{"compound": "CdHg2C3N6", "space_group": "C2/m", "method": "PBEsol", "remark": "doubtful", "mean high-frequency relative permittivity": 6.063, "isotropically averaged refractive index n(λ → ∞)": 2.462}
{"compound": "ZnCdO4", "space_group": "No. 14", "method": "PBEsol", "mean high-frequency relative permittivity": 4.443, "isotropically averaged refractive index n(λ → ∞)": 2.108}
{"compound": "RbKCuAs", "space_group": "No. 40", "method": "PBEsol", "remark": "doubtful", "mean high-frequency relative permittivity": 6.670, "isotropically averaged refractive index n(λ → ∞)": 2.583}
{"compound": "Pb2Bi2AsPO10", "space_group": "P1", "method": "PBEsol", "mean high-frequency relative permittivity": 4.594, "isotropically averaged refractive index n(λ → ∞)": 2.143}
{"compound": "rock-salt CsCl", "space_group": "Fm-3m", "lab value": "refractive index 1.531 (rock-salt, at 656 nm, high-temperature phase); CsCl (CsCl type, Pm-3m): electronic permittivity 2.6 (infrared reflectivity oscillator fit)", "method": "PBEsol", "mean high-frequency relative permittivity": 2.505, "isotropically averaged refractive index n(λ → ∞)": 1.583, "refractive index difference ne − no": 0.000}
{"compound": "Ir4As4Te3Se", "space_group": "No. 146", "method": "HLE16", "remark": "doubtful", "mean high-frequency relative permittivity": 21.82, "isotropically averaged refractive index n(λ → ∞)": 4.671}
{"compound": "Sn2SO3", "space_group": "No. 166", "method": "PBEsol", "mean high-frequency relative permittivity": 4.652, "isotropically averaged refractive index n(λ → ∞)": 2.157}
{"compound": "Zn6Sb3AsO12", "space_group": "No. 7", "method": "PBEsol", "mean high-frequency relative permittivity": 3.946, "isotropically averaged refractive index n(λ → ∞)": 1.986}
{"compound": "BaZrNb2O8", "space_group": "No. 164", "method": "HLE16", "mean high-frequency relative permittivity": 3.349, "isotropically averaged refractive index n(λ → ∞)": 1.830, "refractive index difference ne − no": -0.078}
{"compound": "Cs3RbAu4O4", "space_group": "Imm2", "method": "PBEsol", "remark": "doubtful", "mean high-frequency relative permittivity": 4.113, "isotropically averaged refractive index n(λ → ∞)": 2.028}
{"compound": "AlSiO3", "space_group": "No. 162", "method": "PBEsol", "mean high-frequency relative permittivity": 3.145, "isotropically averaged refractive index n(λ → ∞)": 1.773, "refractive index difference ne − no": 0.026}
{"compound": "MgPbSSe", "space_group": "No. 187", "method": "PBEsol", "remark": "doubtful", "mean high-frequency relative permittivity": 10.56, "isotropically averaged refractive index n(λ → ∞)": 3.250}
{"compound": "BeZn3Se3S", "space_group": "No. 160", "method": "PBEsol", "mean high-frequency relative permittivity": 6.739, "isotropically averaged refractive index n(λ → ∞)": 2.596}
{"compound": "Na2ScSbSe4", "space_group": "No. 10", "method": "PBEsol", "remark": "doubtful", "mean high-frequency relative permittivity": 9.582, "isotropically averaged refractive index n(λ → ∞)": 3.095}
{"compound": "CsRbPdSe2", "space_group": "C2/m", "method": "PBEsol", "mean high-frequency relative permittivity": 6.580, "isotropically averaged refractive index n(λ → ∞)": 2.565}
{"compound": "Na2HOBr", "space_group": "No. 11", "method": "HLE16", "mean high-frequency relative permittivity": 2.120, "isotropically averaged refractive index n(λ → ∞)": 1.456}
{"compound": "ThZr2O6", "space_group": "No. 12", "method": "r2SCAN", "mean high-frequency relative permittivity": 4.166, "isotropically averaged refractive index n(λ → ∞)": 2.041}
{"compound": "RhTeBr", "space_group": "No. 11", "method": "EV93", "remark": "doubtful", "mean high-frequency relative permittivity": 14.66, "isotropically averaged refractive index n(λ → ∞)": 3.829}
{"compound": "HfSnPtS6", "space_group": "No. 149", "method": "EV93", "mean high-frequency relative permittivity": 7.656, "isotropically averaged refractive index n(λ → ∞)": 2.767}
{"compound": "Ti3Si4C7", "space_group": "No. 160", "method": "SG4", "remark": "doubtful", "mean high-frequency relative permittivity": 12.89, "isotropically averaged refractive index n(λ → ∞)": 3.590}
{"compound": "Ge2SnSiO8", "space_group": "Imm2", "method": "PBEsol", "mean high-frequency relative permittivity": 4.247, "isotropically averaged refractive index n(λ → ∞)": 2.061}
{"compound": "CsRbO", "space_group": "No. 160", "method": "PBEsol", "remark": "doubtful", "mean high-frequency relative permittivity": 4.459, "isotropically averaged refractive index n(λ → ∞)": 2.112}
{"compound": "Sr4Te3S", "space_group": "No. 221", "method": "PBEsol", "mean high-frequency relative permittivity": 5.938, "isotropically averaged refractive index n(λ → ∞)": 2.437, "refractive index difference ne − no": 0.000}
{"compound": "MgAlGaO4", "space_group": "No. 8", "method": "r²SCAN+D3(BJ)-ATM", "mean high-frequency relative permittivity": 3.254, "isotropically averaged refractive index n(λ → ∞)": 1.804}
{"compound": "GaSeS", "space_group": "No. 1", "method": "PBEsol", "remark": "doubtful", "mean high-frequency relative permittivity": 8.793, "isotropically averaged refractive index n(λ → ∞)": 2.965}
{"compound": "Sr2YSbO6", "space_group": "No. 148", "method": "HLE16", "mean high-frequency relative permittivity": 3.502, "isotropically averaged refractive index n(λ → ∞)": 1.871, "refractive index difference ne − no": -0.026}
{"compound": "FrRbK2Br3Cl", "space_group": "No. 6", "method": "PBEsol", "mean high-frequency relative permittivity": 2.623, "isotropically averaged refractive index n(λ → ∞)": 1.619}
{"compound": "BaPbHfZrO6", "space_group": "No. 8", "method": "PBEsol", "mean high-frequency relative permittivity": 5.448, "isotropically averaged refractive index n(λ → ∞)": 2.334}
{"compound": "MgCdZn4S6", "space_group": "No. 8", "method": "PBEsol", "mean high-frequency relative permittivity": 5.671, "isotropically averaged refractive index n(λ → ∞)": 2.381}
{"compound": "trirutile zinc tantalate", "method": "PBEsol", "mean high-frequency relative permittivity": 5.650, "isotropically averaged refractive index n(λ → ∞)": 2.377}
{"compound": "CaMgTe2O8", "space_group": "No. 164", "method": "PBEsol", "mean high-frequency relative permittivity": 3.330, "isotropically averaged refractive index n(λ → ∞)": 1.825}
{"compound": "Sr2PoS", "space_group": "No. 123", "method": "SG4", "mean high-frequency relative permittivity": 6.043, "isotropically averaged refractive index n(λ → ∞)": 2.458, "refractive index difference ne − no": -0.050}